compound, symmetry, case, functional, result
Mo3 Nb1 S4 Se4, P-6m2, "neutral selenium vacancy (V_Se) (next to 3 Mo), 36-atom supercell", optB88-vdW, density of electronic states g(E) within roughly 0.4 eV on either side of the Fermi level 0.308 states/eV per atom
Nb1 O6 Ta2, P42/mnm, -, r²SCAN, a-axis lattice constant 4.946 Å; unit-cell parameter c 8.693 Å